DFT results

r2SCAN meta-GGA predicts that an unsupported (001) film with a thickness of 1.1 nm, made of ZrSi2 (zirconium disilicide) [Cmcm] (6-atomic-layer film with current flowing along [100] at 300 K) (remark: not checked against measurements) has a width-normalized ballistic conductance of 4.74 G₀/nm, a ballistic conductance per unit cross-sectional area of 0.334 ×10¹⁵ S/m², a Sharvin conductance per unit area relative to the bulk value of 1.01 and an electrical conductivity normalized to the bulk value for the same constant relaxation time of 0.847.
LAK on r2SCAN geometries predicts that an O atom (bonded to 1 In, 1 Ga and 2 Zn; 3.82 Å from the defect) at an O vacancy (charge 0; the missing O was bonded to 2 In, 1 Ga and 1 Zn; nearest metals In at 1.8 Å, Zn at 1.9 Å, In at 2.3 Å, Zn at 3.2 Å and Ga at 3.2 Å) in a-InGaZnO (In:Ga:Zn = 1:3:2) (remark: such values missed their lab check; a learned potential made the glass; includes a lasting rearrangement of the glass) has a ¹⁷O quadrupolar coupling constant C_Q of -2.35 MHz.
r2SCAN+rVV10//rev-vdW-DF2 gives the reaction Al(C2H5)3* + ZrCpCl3* → Al(C2H5)3Cl* + ZrCpCl2* on Al-terminated D023-ZrAl3(110) (remark: this method puts whole depositions too far uphill) a reaction energy for separately adsorbed reactants and products of 0.06 eV.
HSE06 on r2SCAN geometries gives an O atom (neighbours Zn at 1.96 Å (which has 3 O), Zn at 1.99 Å (4 O), Zn at 2.00 Å (4 O), Zn at 2.01 Å (4 O); 2.19 Å from the defect) at an O vacancy holding one H (charge 0; as H on metal; the missing O was bonded to 4 Zn; nearest metals Zn at 1.8 Å, Zn at 1.9 Å, Zn at 2.1 Å, Zn at 2.4 Å and Zn at 3.6 Å) in amorphous GaZnO_x (Ga/Zn = 1/5) (remark: a learned potential made the glass; this form is never the stable one in HSE06) an integrated s spin density within the atom's PAW sphere of 0.009 electrons and a spin-up minus spin-down p occupancy of the atom's PAW sphere of 0.056 electrons.
B3LYP-D4/C-PCM gives the intermediate in the aqueous cleavage of the Sn-O bond of Sn(OH)F2-OSn(OH)3 (a cluster model of SnO2) by H2O2 (keeping its O-O bond) (3 further explicit waters, etchant at 1 mol/L, a path on which the metal first binds the new group; at this point: with the bond whole and a new group other than water on the metal) an internuclear distance of the scissile Sn–O bond to the leaving group of 2.115 angstrom.
PBE0-D3(BJ)/SMD//B3LYP-D4 with no outer waters and a literature proton hydration energy gives the aqueous half-reaction [WO2Cl(OH)2(H2O)]⁻ + e⁻ ⇌ [WOCl(OH)4]²⁻ (remark: the same calculation in ωB97M-V/SMD missed its lab check; the method's mean absolute error on like measurements is 0.38 V) an E° vs SHE of -1.39 V.
RPBE//rev-vdW-DF2 gives the reaction Si2H6* → SiH3SiH2* + H* on Mo(110) precovered with 2.3 acac per nm² (1.75 nm² cell, acac: acetylacetonate) (remark: not checked against measurements; it may split as it lands; an adsorbed state may be short-lived; the layer has a lower arrangement that the search missed) a reaction energy for separately adsorbed reactants and products of -1.26 eV.
r2SCAN+rVV10//rev-vdW-DF2 predicts that the reaction CH3CH(CH3)OH* → CH3CH(CH2)OH* + H* on Ru(0001) precovered with 1.3 PhEt per nm² (1.59 nm² cell, PhEt: ethylbenzene) (remark: the same calculation in rev-vdW-DF2 missed its lab check on clean surfaces' barriers) has a transition-state energy relative to the adsorbed reactant of 0.69 eV.
ωB97X-D3(BJ) gives an intermediate species in the vapor-phase ligand exchange of RhCl(CO)2 with Ga(CH3)3 producing Rh(CH3)(CO)2 and Ga(CH3)2Cl (spin singlet, original and newly formed bonds coexisting) a rhodium–chlorine distance for the bond that the reaction cleaves of 2.40 angstrom, a Rh-Cl MBO (bond broken on reaction) of 0.56, a gallium–carbon distance for the bond that the reaction cleaves of 2.32 angstrom, a Ga-C MBO (bond broken on reaction) of 0.36, a r(Rh–C) for the bond made in the reaction of 2.18 angstrom and a bond order (Mayer) of the Rh–C bond formed on going from reactants to products of 0.65.
r2SCAN meta-GGA predicts that the (001) surface plane of CuAl2 (copper dialuminide) [I4/mcm] (C16 structure, 16.8 Å slab, relaxed in the 1×1 cell, cut between atomic planes 1.20 Å apart, with Cu outermost on one side and Al on the other, on the side cut with Al outermost, for the Cu atom 0.94 Å below the outermost atom) has a minimum Cu-Cu distance of 2.446 angstrom.
ωB97M-V/SMD//B3LYP-D4 with no outer waters gives aqueous [AsO3(C6H5O2)]²⁻ (tetrahedral, singlet, ligand bound by 1 phenolic O, protonated at phenolic O; ligand, in any protonation state: catecholate) an intrinsic atomic orbital (IAO) charge of the As atom of 2.06 e, a summed intrinsic-atomic-orbital charge over the catecholate ligand of -0.69 e, a mean IAO charge per oxido ligand of -1.12 e and a charge of the most positive hydrogen atom in the intrinsic atomic orbital basis of 0.375 e.
ωB97M-V//ωB97X-D3(BJ) gives gaseous Sc(NMe2)2(OH) (name: bis(dimethylamido)(hydroxo)scandium) (remark: not checked against measurements) a VIE of 7.73 eV, an adiabatic ionization energy of 7.15 eV, an adiabatic electron affinity E_ea of 0.13 eV and an E(neutral) − E(anion) at the anion's equilibrium geometry of 0.42 eV.
r2SCAN on HSE06 geometries gives an Ir_Zn center in wurtzite zinc oxide (charge 0, spin 3/2, about C3v symmetry, nucleus: O with 4 Zn at 1.97 to 1.98 Å, 3.31 Å from the atom with the most spin) (remark: in a test radical the isotropic part was over 25% off the all-electron value) a ¹⁷O Fermi contact term of -1.87 MHz and a ¹⁷O dipolar hyperfine coupling T (A∥ = a_iso + 2T) of -0.45 MHz.
r2SCAN+rVV10 gives the reaction In-O-H* + SiH3(NiPr2) → In-O-SiH3* + HNiPr2 (next cycle's ligand exchange; following O-H* + InMe3 → O-InMe2* + CH4 and then O-InMe2* + H2O → O-InMe(OH)* + CH4 and then O-InMe(OH)* + H2O → O-In(OH)2* + CH4; the grafted In is bonded to one O and one OH of the surface) on (101) face of α-cristobalite (SiO2) bearing 4.9 single silanols (≡Si–OH) per square nanometre (lateral cell size 1.63 nm²) (remark: this method missed its lab check on barriers; a barrierless path may exist; a lower path may exist; other bonds change too; the starting surface has a lower form) an E(TS) − E(adsorbed products) of 1.56 eV and an effective activation barrier E_eff (maximum height of any state above any preceding state, desorption included) of 1.42 eV.
ωB97X-D3(BJ) predicts that the reactant complex of the gas-phase ligand exchange WH2Cp2 + BCl3 → WHCp2Cl + BHCl2 (singlet state) has a S − ΣS(free reactants) at 298 K, 1 bar of -158.7 J/(mol K), a W–B bond length (additional bond between the reactants) of 3.08 angstrom, a Mayer bond order for the additional inter-reactant W-B bond of 0.18 and a Hirshfeld charge of the first reactant fragment of 0.40 e.
PBEsol (partly with r2SCAN force constants) + T-matrix and Boltzmann transport predicts that a Si_i center in monoclinic gallium oxide (defect charge +4, concentration 1e20 cm⁻³, carrier-phonon scattering not included) (remark: the same calculation in r2SCAN missed its lab check on dopants that give free carriers; the defect's scattering is probably a little low; the longest shear waves are probably too slow; rough, as a distortion around the defect is nearly unstable) has a mean phonon scattering rate at 1 THz due solely to defect-induced IFC changes of 430 ns⁻¹.